{"formula": "HgPb2S6Sn3", "sg": "No. 162", "xc": "PET-MAD-S 1.6 (machine-learned potential)", "remark": "doubtful: the cell and its end members may not have kept one structure", "E_mix (ref. SnHgS2 and SnPbS2, both P-3m1) [meV per atom]": 57.21}